Computed values

r²SCAN+rVV10 with HSE06 band edges gives Pnma MoO3(100) on I4/m Ga2Te5(101) a valence band offset ΔE_v (positive if lower in Ga2Te5) of -3.19 eV and a conduction band offset ΔE_c (positive if lower in Ga2Te5) of -1.49 eV. r²SCAN+rVV10 gives a NaCl(110) [Fm-3m]/SrTa2O6(100) [Pnma] junction a work of separation W_sep of 0.897 J/m2, a minimum atom–atom distance between film and substrate of 2.19 Å and an interface dipole potential step ΔV of -0.224 eV. r²SCAN+rVV10 gives P42/mnm IrO2(100) on F-43m AlSb(110) (remark: this method failed a lab check: work of separation) a work of separation W_sep of 2.70 J/m2. r²SCAN+rVV10 gives a Ti(0001) [P63/mmc]/LiI(100) [Fm-3m] junction, fit 2 a minimum atom–atom distance between film and substrate of 2.80 Å and an interface dipole potential step ΔV of 2.48 eV.